{"compound": "NaGe₂N₃", "space_group": "Cmc2₁, No. 36", "method": "an optimally tuned hybrid (PBE-based, with a spin-orbit correction)", "theoretical excess of the least direct gap over the band gap, by the optimally tuned hybrid [eV]": 0.12}
{"compound": "CaSiO3", "space_group": "Imma", "experiment": "CaSiO3 (wollastonite, P-1): density = 2.883 g/cm³", "method": "DFT (r2SCAN)", "density [g/cm³]": 4.24, "energy above competing phases [meV/atom]": 194, "cohesive energy [eV/atom]": 6.14}
{"compound": "Th₄SiBi₃", "space_group": "P2/c, No. 13", "method": "r²SCAN+rVV10", "volume [Å³ per atom]": 32.2}
{"compound": "K2NiF4-type RuBa₂O₄", "method": "r²SCAN, with independent particles", "film's extinction coefficient k at 248 nm": 0.52, "film's refractive index n at 248 nm": 2.38}
{"compound": "Pb₃Mg₆K₂", "space_group": "P6̄2m, No. 189", "method": "r²SCAN, with independent particles", "film's extinction coefficient k at 365 nm": 2.96, "film's refractive index n at 365 nm": 1.67}
{"compound": "sulvanite-type copper vanadium telluride", "space_group": "P4̄3m, No. 215", "system": "(111) surface plane", "method": "r²SCAN+rVV10", "remark": "may be polar", "surface energy [J/m²]": 0.69}
{"compound": "W₂GdRbO₈", "space_group": "C2/c, No. 15", "method": "derived from displacements and Berry phases for the dielectric response (r²SCAN+U)", "mean frequency of the polar vibrations [cm⁻¹]": 183}
{"compound": "Sr₂PBr", "space_group": "R3̄m, No. 166", "method": "r²SCAN+rVV10", "lattice thermal conductivity along a at 300 K by the Boltzmann equation in r2SCAN [W/(m K)]": 2.88, "lattice thermal conductivity along b at 300 K by the Boltzmann equation in r2SCAN [W/(m K)]": 2.88, "lattice thermal conductivity along c at 300 K by the Boltzmann equation in r2SCAN [W/(m K)]": 1.78, "free path beyond which half of the heat is carried at 300 K by the Boltzmann equation in r2SCAN [nm]": 13.1, "mean lattice thermal conductivity with one isotope of each element at 300 K by the Boltzmann equation in r2SCAN [W/(m K)]": 2.53, "share of the heat-carrying phonons' scattering that is by four-phonon collisions at 300 K by the Boltzmann equation in r2SCAN [%]": 22.4}
{"compound": "Na2ZnSnO4", "space_group": "Pc", "method": "DFT (r2SCAN)", "bulk modulus [GPa]": 69}
{"compound": "BeZnO₂", "space_group": "Pna2₁, No. 33", "method": "harmonic phonons in HSE06 (as a correction to r²SCAN's)", "lowest optical phonon at Γ (negative if imaginary) by HSE06 [cm⁻¹]": 130, "highest phonon at Γ without the LO shift by HSE06 [cm⁻¹]": 822, "lowest phonon among the waves that double the cell (negative if imaginary) by HSE06 [cm⁻¹]": 100, "most imaginary phonon (negative, or 0 if there is none) by HSE06 [cm⁻¹]": 0, "top of the phonon spectrum by HSE06 [cm⁻¹]": 918, "mean phonon frequency by HSE06 [cm⁻¹]": 465}
{"compound": "CuNa₄O₃", "space_group": "Cc, No. 9", "method": "harmonic phonons (r²SCAN+U, with PBEsol+U's Born charges)", "lowest optical phonon at Γ (negative if imaginary) by r2SCAN+U [cm⁻¹]": 39, "highest phonon at Γ without the LO shift by r2SCAN+U [cm⁻¹]": 559, "lowest phonon among the waves that double the cell (negative if imaginary) by r2SCAN+U [cm⁻¹]": 27, "most imaginary phonon (negative, or 0 if there is none) by r2SCAN+U [cm⁻¹]": 0, "top of the phonon spectrum by r2SCAN+U [cm⁻¹]": 590, "mean phonon frequency by r2SCAN+U [cm⁻¹]": 258}
{"compound": "W₄Hf₉As", "space_group": "P6₃/mmc, No. 194", "method": "DFT (r2SCAN)", "volume [Å³ per atom]": 20.2}
{"compound": "Ba8Rh2H", "space_group": "C2/m", "method": "Meep, on r²SCAN+rVV10", "wire-grid extinction ratio at 248 nm [dB]": 3.6, "wire-grid transmittance at 248 nm [%]": 25}
{"compound": "Sr2Bi4Ti5O18", "space_group": "P1", "method": "hybrid DFT (HSE06)", "volume [Å³ per atom]": 12.7}
{"compound": "Ti₂YN₃", "space_group": "P3̄m1, No. 164", "method": "DFT (r2SCAN)", "net moment [μB per atom]": 0.00}
{"compound": "SnHf₃O₈", "space_group": "P2, No. 3", "method": "r²SCAN+rVV10", "volume [Å³ per atom]": 12.1}